First-principles data

According to DFT (PBEsol), CsZn2BO3Cl2 [R32, No. 155] (-1.5% isotropic strain within the (0001) plane) has a mean atomic volume of 22.4 Å^3/atom.
According to r2SCAN meta-GGA, Al5As4Sb [I-4] (+0.8% uniaxial strain along [001]) has a mean atomic volume of 24.1 Å^3/atom.
According to DFT-LDA, NaZr2BiTe2 [R-3m] (at 4.5 GPa) has a mean atomic volume of 24.8 Å^3/atom.
According to HSE06 hybrid DFT, ScHfZr2 [P4/mmm, No. 123] has a mean atomic volume of 23.4 Å^3/atom.
According to HSE12s, AgRuAu2 [I-4m2, No. 119] has a mean atomic volume of 17.2 Å^3/atom.
At the BLYP level, Sr2PdCuAs2 [P-6m2] shows a mean atomic volume of 24.8 Å^3/atom.
At the rev-vdW-DF2 level, ScCu4Al [F-43m, No. 216] shows a mean atomic volume of 13.8 Å^3/atom.
At the vdW-DF2 level, BaZnAuGa2 [Imm2, No. 44] shows a mean atomic volume of 26.2 Å^3/atom.
At the vdW-DF2 level, Rh2PdZn3 [P4/mmm, No. 123] (+1% isotropic strain within the (100) plane) shows a mean atomic volume of 15.5 Å^3/atom.
At the BEEF-vdW level, HfPt4Se9Te [P3m1, No. 156] shows a mean atomic volume of 24.9 Å^3/atom.
According to BEEF-vdW, ordered Hg0.25Cd0.75S0.75Se0.25 [R3m, No. 160] has a mean atomic volume of 27.9 Å^3/atom.
At the HISS+SOC level, PtAu3 [C2/m, No. 12] (-2.4% isotropic strain within the (001) plane) shows a mean atomic volume of 16.6 Å^3/atom.